First-principles data

N dangling bond (backed by two Si) near the interface of nitrided SiO2 on Si0.75Ge0.25(110) strained to Si, 0.3 Å into the amorphous SiO2 from interface 2, total charge +1, reaction: N-H + H in a bond of the channel → bare N + H2 by HSE06 hybrid DFT (remark: one path at one site in one model; a route with other bond changes is lower; not checked against measurements) -> forward energy barrier 2.38 eV
a Si dangling bond (backed by three O) near the interface of SiO2 on the polar faces of 4H-SiC, 4.6 Å into the amorphous SiO2 from interface 1, the Si face, (0001), of 4H-SiC against SiO2, total charge 0, reaction: Si-H + H2O → Si-OH + H2 by r2SCAN meta-GGA (remark: one path at one site in one model; not checked against measurements) -> forward energy barrier 1.81 eV, reverse activation energy 2.57 eV, reaction energy -0.75 eV
ordinary In-O bond in the near-interface region of a-SiO₂ on a-InGaZnO₄, model 2, 0.4 Å into the amorphous SiO2 from interface 1, total charge 0, reaction: In-O + HF → In-F + H-O by RPBE (remark: one path at one site in one model; the bonds that change differ from those named; no saddle lies above both ends; not checked against measurements) -> forward energy barrier 1.22 eV
As dangling bond, one As, one Ga and one In backbond, near the Al₂O₃/In₀.₅Ga₀.₅As(001) interface with As-terminated In₀.₅Ga₀.₅As, 1.3 Å into the In0.5Ga0.5As from interface 1, the upper As-terminated (001) face of In0.5Ga0.5As against Al2O3, total charge 0, reaction: As• + HF → As-F + H by HISS (remark: one path at one site in one model; the dangling bond's spin starts on another atom; the released atom ends up bonded, not free; an end point may not be fully relaxed; may include a change elsewhere in the stack; more than one step, with one saddle converged; the path dips below its start; not checked against measurements) -> forward energy barrier 1.50 eV